First-principles data

## TiWO₄ (No. 65)
CHGNet 0.3.0 (machine-learned potential) results
remark: doubtful: it relaxed to a cell whose proportions differ from the given one's by over 8%
volume: 11.5 Å3/atom